We ran ωB97M-V//ωB97X-D3(BJ) on gaseous Fe(allyl) (name: (allyl)iron) (remark: a ground state's spin is unsure) and found that its Fe 4s contribution to the hole orbital after ionisation without geometry relaxation is 81 %, its C 2p contribution to the hole orbital after ionisation without geometry relaxation is 8 %, its vacated-MO fraction outside the free atoms' occupied AO shells (vertical ionization) is 8 % and its rms radius of the orbital vacated by ionization without geometry relaxation is 1.9 Å.